Relaxed structures from a DFT study of these cases:
- an O vacancy with added N near the interface of amorphous Al2O3 on ZnO(11-20)
- an O vacancy near the interface of amorphous Al2O3 on ZnO(11-20)

They can include metastable forms and reference structures, such as a clean host or a free molecule. Learned potentials proposed many of the starting structures, and made any amorphous part.

A periodic cell (Al50NO138Zn64, net moment 1 μB), relaxed in r2SCAN:
253
Lattice="11.2082 0 0 0 10.4233 0 0 0 24.4161" pbc="T T T"
Zn 7.533 2.719 0.261
O 3.947 7.178 0.511
O 9.677 1.748 0.586
Zn 3.829 5.181 0.626
O 7.567 10.073 0.596
Zn 9.56 10.214 0.588
O 7.547 4.63 0.699
O 3.787 2.099 0.85
Zn 1.869 2.637 0.795
O 1.872 4.634 0.758
O 9.474 7.294 0.833
Zn 1.996 7.929 0.773
Zn 7.641 7.953 0.824
O 1.996 9.832 0.791
Zn 3.739 0.092 0.938
Zn 9.305 5.265 0.933
O 6.723 2.101 2.178
Zn 6.73 0.146 2.306
Zn 10.342 2.536 2.254
O 4.728 4.665 2.29
Zn 6.637 5.222 2.256
O 6.681 7.218 2.347
Zn 4.827 7.822 2.259
O 4.878 9.811 2.329
O 10.382 9.783 2.339
Zn 1.03 10.412 2.343
O 1.034 1.976 2.378
Zn 4.885 2.701 2.403
O 10.406 4.534 2.362
O 1.126 7.194 2.424
Zn 10.481 7.828 2.429
Zn 1.032 5.244 2.47
O 3.9 1.975 3.938
O 9.465 1.969 3.914
Zn 7.608 2.633 3.851
O 7.578 4.604 3.915
O 3.907 7.214 3.899
O 7.61 9.799 3.891
Zn 2.024 2.58 3.969
O 2.018 4.559 4
Zn 3.867 5.24 3.961
Zn 9.452 5.177 3.99
O 9.483 7.156 3.983
Zn 2.046 7.846 4.023
Zn 7.619 7.815 3.965
O 2.025 9.815 3.968
Zn 3.9 10.414 3.951
Zn 9.474 10.416 3.96
O 6.699 1.957 5.489
Zn 10.415 2.565 5.532
Zn 6.68 5.192 5.549
O 4.837 9.767 5.54
Zn 6.703 10.399 5.539
O 1.077 1.947 5.57
Zn 4.837 2.587 5.563
O 10.42 4.543 5.58
O 4.808 4.566 5.555
Zn 1.074 5.179 5.617
O 1.093 7.156 5.604
O 6.694 7.167 5.574
Zn 4.832 7.793 5.555
Zn 10.43 7.782 5.589
O 10.418 9.761 5.568
Zn 1.073 10.394 5.584
Zn 7.633 2.539 7.123
O 7.623 4.517 7.141
O 7.64 9.739 7.136
O 3.896 1.93 7.159
O 9.501 1.911 7.153
Zn 2.033 2.56 7.172
O 2.02 4.535 7.217
Zn 9.489 5.143 7.215
Zn 3.889 5.16 7.197
O 3.903 7.134 7.167
O 9.499 7.12 7.188
Zn 2.038 7.76 7.224
Zn 7.633 7.764 7.2
O 2.025 9.737 7.176
Zn 3.892 10.372 7.154
Zn 9.501 10.355 7.221
O 6.714 1.867 8.737
O 4.833 9.716 8.728
O 1.113 1.907 8.79
Zn 4.861 2.507 8.776
Zn 10.444 2.507 8.764
O 4.822 4.487 8.803
O 10.431 4.483 8.822
Zn 1.085 5.123 8.85
Zn 6.686 5.145 8.754
O 1.103 7.102 8.839
O 6.714 7.115 8.813
Zn 4.846 7.746 8.802
Zn 10.441 7.739 8.792
O 10.452 9.714 8.832
Zn 1.101 10.349 8.799
Zn 6.713 10.3 8.792
Zn 7.669 2.479 10.321
O 7.628 4.45 10.318
O 7.72 9.661 10.334
O 9.532 1.81 10.372
O 3.952 1.866 10.4
Zn 2.101 2.519 10.356
Zn 3.898 5.076 10.434
O 3.904 7.042 10.386
O 9.536 7.053 10.383
Zn 2.075 7.727 10.417
O 2.018 9.693 10.395
Zn 3.906 10.292 10.395
O 2.006 4.5 10.478
Zn 9.489 5.07 10.461
Zn 7.624 7.682 10.497
Zn 9.562 10.238 10.534
O 5.02 9.526 11.746
Zn 10.52 2.393 11.929
O 1.195 1.796 11.992
O 6.772 1.806 11.998
Zn 6.739 5.092 11.992
Zn 10.434 7.609 12.026
Zn 4.871 7.672 12.031
Zn 6.77 10.185 12.026
Zn 4.859 2.374 12.091
O 4.851 4.417 12.089
O 10.494 4.364 12.065
Zn 1.149 10.209 12.112
Zn 1.111 5.143 12.175
N 6.761 7.05 12.17
O 1.193 7.173 12.196
O 10.462 9.579 12.236
O 7.985 4.139 13.121
O 9.226 6.552 13.211
O 2.626 9.432 13.223
O 7.963 9.367 13.328
O 9.316 1.573 13.389
O 3.58 1.654 13.403
Al 7.742 2.442 13.369
Al 2.038 2.485 13.439
O 2.42 4.228 13.383
O 3.721 6.761 13.366
Al 2.261 7.753 13.549
Al 9.637 4.842 13.636
Al 4.001 5.013 13.586
Al 7.838 7.61 13.6
Al 9.562 9.937 13.974
Al 3.726 0.056 14.155
O 0.605 2.868 14.362
O 0.193 5.566 14.354
O 5.347 10.091 14.538
O 11.128 0.273 14.591
O 6.758 1.992 14.748
Al 10.392 1.965 14.825
O 4.911 4.228 14.872
O 9.828 8.352 14.949
O 9.531 3.723 15.075
O 1.311 8.118 15.062
Al 11.053 7.089 15.162
Al 6.786 0.242 15.313
Al 1.319 4.356 15.298
O 7.469 7.29 15.297
O 8.583 0.104 15.539
O 2.595 0.296 15.628
O 2.77 5.568 15.702
Al 1.02 9.851 15.675
Al 6.131 3.199 15.885
O 2.471 3.028 15.983
Al 3.781 4.169 16.304
O 4.941 7.706 16.322
O 6.856 4.828 16.357
Al 6.297 6.528 16.438
Al 8.833 7.676 16.456
O 10.232 1.864 16.609
O 10.274 6.622 16.68
Al 10.054 3.613 16.758
Al 3.178 1.563 16.895
O 4.687 2.683 16.927
O 0.397 4.428 16.869
Al 3.453 6.762 16.984
O 6.376 10.388 17.024
Al 9.531 0.237 17.083
O 0.028 9.83 17.195
O 7.254 2.592 17.274
O 4.574 5.402 17.499
Al 5.05 9.126 17.617
O 1.762 6.848 17.734
O 3.946 0.079 17.844
O 7.404 6.965 17.78
O 8.967 8.919 17.753
Al 7.468 4.242 17.88
Al 0.221 5.935 17.987
O 9.196 4.356 18.138
Al 7.015 1.148 18.223
O 2.157 1.599 18.447
O 3.914 7.918 18.45
O 8.698 0.78 18.625
Al 11.075 9.047 18.814
O 2.815 4.163 18.897
Al 7.7 8.305 18.887
Al 1.346 3.064 19.121
Al 4.54 4.509 19.052
O 10.73 7.31 19.136
Al 2.836 0.134 19.199
O 6.31 4.16 19.218
Al 2.378 7.679 19.169
O 6.189 9.209 19.163
O 1.627 9.255 19.32
O 10.896 2.389 19.408
O 0.399 4.754 19.39
Al 9.991 3.952 19.752
O 6.292 1.494 19.919
Al 9.698 1.271 20.101
O 10.394 9.956 20.192
O 8.657 2.792 20.322
Al 6.985 3.131 20.548
O 2.208 6.645 20.499
O 8.186 7.784 20.494
Al 5.719 10.3 20.487
Al 9.82 6.975 20.64
Al 2.373 4.816 20.695
O 3.919 10.324 20.669
O 4.24 4.741 20.795
O 1.798 3.061 20.89
O 9.488 5.246 20.897
O 6.892 4.397 21.809
O 11.05 7.641 21.774
O 6.659 9.68 21.85
O 1.386 0.18 22.04
O 10.139 1.177 21.982
Al 10.888 9.932 21.955
Al 5.31 5.101 22.13
O 5.473 6.863 22.141
Al 7.12 7.809 22.115
Al 1.655 1.984 22.217
Al 1.618 7.103 22.152
O 1.86 5.282 22.383
Al 3.138 10.127 22.353
Al 8.666 4.955 22.502
O 2.942 8.287 22.537
O 3.308 1.592 22.734
O 8.488 6.801 22.772
O 8.789 3.312 23.111
Al 10.121 2.276 23.374
Al 4.59 7.938 23.41
O 10.171 9.229 23.44
O 0.675 2.791 23.5
O 4.638 4.188 23.515
O 6.133 1.591 23.622
O 10.308 5.331 23.589
Al 10.236 7.371 23.553
O 4.525 9.824 23.578
Al 6.369 10.18 23.617
Al 4.563 2.412 23.681
Al 0.851 5.085 23.776
O 6.402 8.263 23.808
O 0.884 6.994 23.919

A periodic cell (Al50NO138Zn64, net moment 1 μB), relaxed in r2SCAN:
253
Lattice="11.2082 0 0 0 10.4233 0 0 0 24.4161" pbc="T T T"
Zn 7.502 2.735 0.263
O 3.926 7.191 0.52
O 9.7 1.756 0.594
Zn 3.816 5.191 0.625
O 7.559 10.085 0.587
Zn 9.554 10.225 0.593
O 7.536 4.637 0.726
Zn 1.855 2.647 0.801
O 1.855 4.644 0.76
O 9.463 7.308 0.847
Zn 1.969 7.937 0.772
Zn 7.625 7.956 0.817
O 1.982 9.84 0.815
Zn 3.728 0.1 0.942
O 3.774 2.109 0.856
Zn 9.296 5.276 0.948
O 6.718 2.111 2.198
Zn 6.726 0.154 2.3
Zn 10.339 2.548 2.268
O 4.716 4.677 2.296
Zn 6.625 5.238 2.277
Zn 4.814 7.836 2.257
O 4.87 9.827 2.341
Zn 1.022 0.004 2.365
O 1.036 1.994 2.401
Zn 4.875 2.711 2.407
O 10.397 4.546 2.382
O 1.113 7.207 2.439
O 6.672 7.237 2.362
Zn 10.467 7.84 2.444
O 10.373 9.797 2.353
Zn 1.026 5.254 2.475
O 9.471 1.988 3.944
Zn 7.61 2.651 3.863
O 7.575 4.623 3.937
O 3.899 7.233 3.906
O 7.607 9.817 3.897
Zn 3.897 0.009 3.962
Zn 9.474 0.008 3.975
O 3.903 1.994 3.96
Zn 2.022 2.596 3.998
O 2.013 4.577 4.015
Zn 9.452 5.192 4.011
Zn 3.862 5.255 3.967
O 9.477 7.174 4.013
Zn 7.611 7.831 3.978
Zn 2.033 7.861 4.035
O 2.022 9.832 3.994
Zn 6.706 0.003 5.537
O 6.712 1.984 5.521
Zn 4.828 7.817 5.55
O 1.096 1.971 5.621
Zn 4.843 2.612 5.58
Zn 10.429 2.583 5.561
O 4.811 4.591 5.565
O 10.423 4.562 5.604
Zn 1.08 5.195 5.641
Zn 6.685 5.213 5.574
O 1.087 7.176 5.627
O 6.691 7.192 5.605
Zn 10.422 7.798 5.622
O 4.838 9.794 5.564
O 10.423 9.78 5.586
Zn 1.08 10.415 5.613
Zn 7.664 2.572 7.143
O 7.65 9.763 7.135
O 9.53 1.933 7.2
O 3.922 1.959 7.195
Zn 2.047 2.577 7.24
O 2.032 4.554 7.24
O 7.636 4.551 7.171
Zn 3.895 5.189 7.204
Zn 9.51 5.161 7.247
O 9.494 7.142 7.236
O 3.889 7.169 7.166
Zn 7.633 7.788 7.229
O 2.033 9.765 7.214
Zn 3.896 10.403 7.174
Zn 9.519 10.375 7.239
Zn 2.015 7.785 7.252
O 6.767 1.928 8.791
Zn 10.485 2.518 8.818
Zn 4.9 2.571 8.793
O 4.853 4.547 8.806
O 10.457 4.498 8.845
Zn 6.721 5.174 8.796
Zn 4.845 7.788 8.764
O 10.461 9.715 8.848
O 4.856 9.765 8.774
Zn 1.107 10.374 8.845
Zn 6.732 10.371 8.758
O 1.16 1.933 8.886
Zn 1.118 5.129 8.893
O 1.077 7.114 8.861
O 6.708 7.154 8.868
Zn 10.413 7.736 8.865
O 7.732 9.655 10.29
O 9.598 1.822 10.446
O 4.004 1.961 10.429
Zn 7.762 2.585 10.353
O 7.676 4.548 10.375
Zn 3.932 5.11 10.446
O 3.895 7.102 10.351
O 2.046 9.699 10.419
Zn 3.872 10.409 10.356
Zn 2.119 2.551 10.512
O 2.056 4.532 10.505
Zn 9.576 5.054 10.521
O 9.48 7.054 10.475
Zn 2.02 7.725 10.458
Zn 7.603 7.695 10.544
Zn 9.601 10.249 10.551
Zn 4.778 7.763 11.921
O 4.972 9.788 11.886
Zn 6.863 10.356 11.87
O 6.828 1.899 12.007
Zn 10.691 2.317 12.017
Zn 4.908 2.513 12.099
O 10.567 4.289 12.07
O 5.021 4.542 12.065
Zn 6.916 5.259 12.11
Zn 10.384 7.597 12.122
O 1.373 1.72 12.164
O 1.218 7.126 12.196
O 10.505 9.576 12.216
Zn 1.208 10.177 12.193
Zn 1.195 5.056 12.309
N 6.62 7.194 12.378
O 8.08 4.164 13.147
O 2.743 9.321 13.203
O 8 9.422 13.179
O 2.625 4.055 13.284
O 9.337 1.557 13.416
Al 7.798 2.475 13.409
O 3.765 6.745 13.38
O 3.845 1.518 13.464
O 9.62 6.52 13.527
Al 4.225 10.226 13.485
Al 4.084 4.995 13.554
Al 2.257 7.682 13.577
Al 9.758 4.764 13.67
Al 2.255 2.345 13.767
Al 6.924 8.256 13.929
Al 9.579 9.953 13.919
O 0.412 5.421 14.35
O 0.646 2.833 14.372
O 5.718 9.674 14.406
O 11.123 0.264 14.581
O 6.728 1.996 14.749
Al 10.446 1.935 14.86
O 4.962 4.224 14.861
Al 10.896 6.982 14.861
O 1.216 8.041 14.977
O 9.892 8.494 14.965
O 9.575 3.667 15.105
Al 6.8 0.325 15.398
Al 1.313 4.285 15.387
O 8.53 0.074 15.533
O 7.361 7.477 15.455
Al 0.94 9.755 15.684
O 2.415 0.262 15.75
O 2.568 2.93 15.776
O 2.76 5.483 15.759
Al 6.194 3.24 15.935
Al 3.824 4.118 16.265
O 6.909 4.88 16.261
O 4.888 7.715 16.328
Al 8.942 7.783 16.275
Al 6.214 6.498 16.527
O 10.242 6.569 16.523
O 10.188 1.796 16.631
Al 9.977 3.538 16.822
Al 3.15 1.458 16.855
O 4.696 2.661 16.929
O 0.388 4.3 16.946
O 6.269 0.102 17.04
Al 3.401 6.717 16.995
Al 9.458 0.178 17.094
O 11.094 9.737 17.228
O 7.317 2.742 17.315
O 4.617 5.393 17.457
O 1.705 6.847 17.726
O 8.693 8.795 17.685
Al 4.983 9.106 17.656
O 3.913 0.054 17.889
Al 7.446 4.582 17.926
Al 0.144 5.935 17.924
O 7.167 6.575 18.065
Al 7.006 1.272 18.216
O 9.206 4.441 18.166
O 2.143 1.63 18.426
O 3.881 7.853 18.455
O 8.657 0.745 18.619
O 2.792 4.2 18.832
Al 7.582 8.1 18.886
Al 11.094 9.049 18.865
Al 4.518 4.518 19.039
Al 1.313 3.101 19.058
O 10.652 7.322 19.091
O 6.135 9.126 19.138
Al 2.8 0.176 19.222
O 6.267 4.156 19.224
Al 2.34 7.673 19.157
O 1.62 9.264 19.331
O 10.861 2.417 19.368
O 0.391 4.799 19.416
Al 9.977 3.978 19.764
O 6.278 1.49 19.911
Al 9.674 1.285 20.078
O 10.377 9.97 20.201
O 8.64 2.798 20.319
Al 5.71 10.277 20.445
Al 6.964 3.141 20.529
O 2.166 6.671 20.503
O 8.15 7.753 20.514
Al 9.796 6.973 20.629
Al 2.301 4.84 20.655
O 3.905 10.336 20.671
O 1.774 3.067 20.843
O 4.18 4.759 20.777
O 9.459 5.251 20.921
O 6.857 4.398 21.808
O 11.018 7.632 21.767
O 6.627 9.673 21.837
O 1.371 0.205 22.031
O 10.129 1.207 21.978
Al 10.868 9.966 21.964
Al 5.266 5.104 22.107
Al 7.09 7.804 22.124
Al 1.641 2.017 22.194
O 5.441 6.866 22.151
Al 1.59 7.109 22.157
Al 3.123 10.143 22.349
O 1.82 5.285 22.367
Al 8.627 4.962 22.517
O 2.912 8.301 22.547
O 3.285 1.614 22.731
O 8.448 6.802 22.811
O 8.756 3.318 23.128
Al 10.107 2.298 23.377
Al 4.561 7.949 23.412
O 10.163 9.238 23.441
O 0.664 2.828 23.487
O 4.612 4.199 23.51
O 6.112 1.6 23.634
O 10.284 5.333 23.604
Al 10.213 7.373 23.555
O 4.501 9.839 23.581
Al 6.349 10.188 23.607
Al 4.542 2.423 23.68
Al 0.828 5.072 23.769
O 6.373 8.276 23.816
O 0.861 6.997 23.92

A periodic cell (Al50NO138Zn64, charge -1), relaxed in r2SCAN:
253
Lattice="11.2082 0 0 0 10.4233 0 0 0 24.4161" pbc="T T T"
Zn 7.501 2.742 0.27
O 3.931 7.196 0.521
O 9.702 1.756 0.599
Zn 3.822 5.197 0.627
O 7.559 10.089 0.581
Zn 9.555 10.226 0.591
O 7.531 4.648 0.729
Zn 1.858 2.655 0.802
O 1.859 4.653 0.762
O 9.465 7.313 0.844
Zn 1.974 7.945 0.772
Zn 7.627 7.961 0.815
O 1.983 9.849 0.811
Zn 3.729 0.107 0.941
O 3.777 2.116 0.856
Zn 9.294 5.28 0.946
O 6.722 2.12 2.193
Zn 6.729 0.162 2.297
Zn 10.343 2.556 2.271
O 4.718 4.686 2.298
Zn 6.627 5.249 2.286
Zn 4.818 7.845 2.263
O 4.872 9.836 2.336
O 10.375 9.803 2.349
Zn 1.023 0.012 2.365
O 1.039 2.002 2.401
Zn 4.878 2.721 2.41
O 10.397 4.555 2.379
O 1.118 7.216 2.435
O 6.677 7.248 2.361
Zn 10.47 7.846 2.443
Zn 1.027 5.264 2.48
O 9.472 1.997 3.94
Zn 7.611 2.66 3.867
O 7.575 4.633 3.94
O 3.904 7.242 3.906
O 7.609 9.827 3.889
Zn 3.899 0.018 3.964
Zn 9.476 0.017 3.976
O 3.905 2.003 3.956
Zn 2.025 2.606 4.003
O 2.013 4.587 4.015
Zn 9.453 5.202 4.016
Zn 3.863 5.265 3.975
O 9.481 7.183 4.007
Zn 7.615 7.841 3.986
Zn 2.038 7.869 4.038
O 2.024 9.841 3.987
Zn 6.708 0.01 5.54
O 6.713 1.992 5.514
Zn 1.082 -0.001 5.615
O 1.095 1.978 5.615
Zn 4.844 2.62 5.585
Zn 10.428 2.591 5.567
O 4.812 4.599 5.564
O 10.423 4.57 5.602
Zn 6.687 5.223 5.588
O 1.092 7.184 5.62
O 6.697 7.201 5.604
Zn 4.834 7.823 5.563
Zn 10.425 7.806 5.626
O 4.841 9.801 5.554
O 10.425 9.788 5.578
Zn 1.08 5.204 5.651
O 7.651 9.766 7.123
O 9.525 1.938 7.192
O 3.92 1.96 7.185
Zn 2.048 2.582 7.243
Zn 7.657 2.581 7.152
O 2.033 4.558 7.24
O 7.632 4.557 7.176
Zn 3.899 5.195 7.217
O 9.495 7.147 7.222
O 3.897 7.173 7.166
O 2.037 9.768 7.201
Zn 3.901 10.403 7.178
Zn 9.515 10.379 7.242
Zn 9.505 5.169 7.256
Zn 2.024 7.786 7.259
Zn 7.63 7.789 7.257
O 6.759 1.919 8.777
Zn 10.477 2.523 8.822
Zn 4.896 2.565 8.8
O 4.854 4.54 8.803
O 10.454 4.499 8.841
Zn 6.724 5.191 8.826
O 1.075 7.114 8.843
Zn 4.856 7.773 8.795
O 10.463 9.722 8.835
O 4.858 9.753 8.758
Zn 1.105 10.375 8.838
Zn 6.737 10.356 8.768
O 1.152 1.932 8.872
Zn 1.113 5.132 8.905
O 6.722 7.163 8.88
Zn 10.409 7.74 8.866
O 3.862 7.083 10.341
O 7.752 9.668 10.278
O 9.596 1.825 10.44
O 3.982 1.93 10.407
Zn 7.749 2.578 10.353
O 7.671 4.528 10.379
O 2.027 9.691 10.408
Zn 3.867 10.37 10.354
Zn 2.111 2.541 10.509
O 2.04 4.519 10.51
Zn 3.927 5.095 10.456
Zn 9.554 5.065 10.522
O 9.504 7.054 10.457
Zn 2.009 7.716 10.462
Zn 9.6 10.252 10.551
Zn 7.591 7.692 10.655
Zn 4.825 7.633 11.935
O 4.954 9.761 11.863
Zn 6.838 10.318 11.855
O 6.816 1.877 11.987
Zn 10.677 2.325 12.017
Zn 4.89 2.471 12.089
O 10.551 4.294 12.073
O 4.977 4.471 12.052
Zn 6.883 5.282 12.145
Zn 10.36 7.593 12.12
O 1.353 1.712 12.155
O 1.182 7.129 12.187
O 10.489 9.58 12.222
Zn 1.198 10.164 12.188
Zn 1.182 5.058 12.32
N 6.651 7.195 12.335
O 8.059 4.143 13.147
O 2.713 9.312 13.205
O 2.593 4.036 13.311
O 7.972 9.56 13.267
O 9.348 1.577 13.422
Al 7.781 2.45 13.385
O 3.691 6.689 13.379
O 3.818 1.483 13.455
Al 4.069 4.961 13.536
O 9.61 6.519 13.543
Al 4.223 10.186 13.46
Al 2.235 7.667 13.567
Al 2.237 2.322 13.749
Al 9.724 4.761 13.663
Al 6.975 8.214 13.824
Al 9.588 9.984 13.927
O 0.419 5.425 14.349
O 0.645 2.829 14.381
O 5.686 9.633 14.392
O 11.135 0.279 14.59
O 6.73 1.962 14.736
Al 10.443 1.946 14.871
O 4.95 4.193 14.852
Al 10.893 6.978 14.855
O 1.211 8.033 14.983
O 9.906 8.509 14.953
O 9.575 3.682 15.111
Al 6.825 0.259 15.336
Al 1.327 4.283 15.373
O 7.38 7.501 15.425
O 8.566 0.105 15.574
Al 0.939 9.744 15.682
O 2.414 0.234 15.793
O 2.562 2.916 15.804
O 2.759 5.468 15.779
Al 6.191 3.217 15.909
O 6.899 4.874 16.237
Al 3.826 4.105 16.264
O 4.895 7.697 16.328
Al 8.95 7.813 16.261
Al 6.247 6.515 16.479
O 10.24 6.585 16.525
O 10.217 1.822 16.652
Al 9.987 3.562 16.816
Al 3.151 1.453 16.86
O 4.701 2.651 16.937
O 0.394 4.319 16.941
O 6.279 0.071 17
Al 3.412 6.703 16.992
Al 9.483 0.209 17.107
O 11.099 9.744 17.238
O 7.31 2.74 17.305
O 4.606 5.374 17.467
Al 4.993 9.107 17.63
O 1.711 6.848 17.728
O 8.708 8.791 17.698
O 3.94 0.065 17.909
Al 7.433 4.576 17.903
Al 0.151 5.94 17.912
O 7.168 6.57 18.042
Al 6.997 1.254 18.177
O 9.194 4.437 18.166
O 2.147 1.624 18.445
O 3.885 7.863 18.449
O 8.653 0.753 18.623
O 2.784 4.194 18.858
Al 7.583 8.089 18.872
Al 11.094 9.047 18.866
Al 4.516 4.505 19.036
Al 1.311 3.096 19.066
O 10.66 7.321 19.095
O 6.143 9.122 19.127
Al 2.808 0.168 19.222
O 6.269 4.157 19.22
Al 2.347 7.672 19.152
O 1.621 9.261 19.341
O 10.861 2.414 19.383
O 0.384 4.799 19.413
Al 9.973 3.977 19.759
O 6.278 1.484 19.89
Al 9.667 1.286 20.08
O 10.376 9.971 20.207
O 8.642 2.798 20.333
Al 5.713 10.273 20.427
Al 6.963 3.134 20.51
O 2.174 6.671 20.502
O 8.147 7.742 20.508
Al 9.799 6.968 20.622
Al 2.305 4.837 20.654
O 3.91 10.332 20.678
O 4.186 4.751 20.78
O 1.764 3.07 20.857
O 9.46 5.249 20.922
O 6.86 4.388 21.803
O 11.017 7.624 21.768
O 6.626 9.673 21.829
O 1.372 0.203 22.039
O 10.128 1.208 21.987
Al 10.867 9.971 21.965
Al 5.272 5.1 22.104
Al 7.092 7.803 22.115
Al 1.64 2.014 22.2
O 5.444 6.862 22.151
Al 1.593 7.111 22.151
Al 3.127 10.143 22.349
O 1.825 5.288 22.369
Al 8.623 4.959 22.511
O 2.917 8.301 22.548
O 3.287 1.614 22.733
O 8.446 6.799 22.811
O 8.761 3.325 23.144
Al 10.109 2.3 23.384
Al 4.565 7.949 23.411
O 10.162 9.237 23.438
O 0.666 2.822 23.497
O 4.617 4.201 23.512
O 6.113 1.602 23.63
O 10.289 5.339 23.605
Al 10.214 7.372 23.551
O 4.504 9.84 23.581
Al 6.351 10.19 23.599
Al 4.545 2.426 23.679
Al 0.834 5.087 23.773
O 6.377 8.279 23.809
O 0.866 7.005 23.92
